Simulation summary

MnFe2PtN (space group #123) was studied in r²SCAN, where its unscreened intraband plasma energy equals 3.60 eV, its minimum unscreened plasma energy over polarizations equals 3.45 eV, its position of the lowest plasmon resonance equals 18.89 eV, its solar absorptance of an opaque sample equals 48 %, its visible light transmittance of a 10 nm film equals 25 % and its hyperbolic window width equals 0.00 eV.
Within r²SCAN, Rh4Zn2InGa (space group #123) is found to have an unscreened intraband plasma energy of 5.67 eV, a minimum unscreened plasma energy over polarizations of 5.53 eV, a position of the lowest plasmon resonance of 13.97 eV, a solar absorptance of an opaque sample of 43 %, a visible light transmittance of a 10 nm film of 25 % and a hyperbolic window width of 0.00 eV.
Within r²SCAN, YPt3As (space group I4mm) is found to have an unscreened intraband plasma energy of 3.88 eV, a position of the lowest plasmon resonance of 14.58 eV, a plasmonic quality factor −ε_1/ε_2 at 633 nm of 0.21, a solar absorptance of an opaque sample of 45 %, a visible light transmittance of a 10 nm film of 28 % and a hyperbolic window width of 0.00 eV.
Sr2Pd6InSi (space group #12) was studied in r²SCAN, where its unscreened intraband plasma energy equals 3.37 eV, its minimum unscreened plasma energy over polarizations equals 2.95 eV, its solar absorptance of an opaque sample equals 45 %, its visible light transmittance of a 10 nm film equals 27 %, its hyperbolic window width equals 0.00 eV and its mean imaginary part of the interband dielectric function from 800 to 2500 nm equals 26.
LaMgCuIn (space group #216) was studied in r²SCAN, where its unscreened intraband plasma energy equals 4.75 eV, its position of the lowest plasmon resonance equals 11.70 eV, its threshold photon energy ħω_ib for interband absorption equals 0.32 eV, its plasmonic quality factor −ε_1/ε_2 at 633 nm equals 0.28, its solar absorptance of an opaque sample equals 42 % and its visible light transmittance of a 10 nm film equals 26 %.
Within r²SCAN, Zr6In2N (space group #225) is found to have an unscreened intraband plasma energy of 1.97 eV, a position of the lowest plasmon resonance of 15.03 eV, a solar absorptance of an opaque sample of 45 %, a visible light transmittance of a 10 nm film of 24 % and a mean imaginary part of the interband dielectric function from 800 to 2500 nm of 43.
Within r²SCAN, NbPd2Cu2 (space group #12) is found to have an unscreened intraband plasma energy of 3.47 eV, a minimum unscreened plasma energy over polarizations of 2.32 eV, a position of the lowest plasmon resonance of 11.84 eV, a solar absorptance of an opaque sample of 43 %, a visible light transmittance of a 10 nm film of 19 % and a hyperbolic window width of 0.00 eV.
ZrNiAuIn (space group #216) was studied in r²SCAN, where its unscreened intraband plasma energy equals 4.76 eV, its position of the lowest plasmon resonance equals 13.29 eV, its solar absorptance of an opaque sample equals 47 %, its visible light transmittance of a 10 nm film equals 27 % and its mean imaginary part of the interband dielectric function from 800 to 2500 nm equals 25.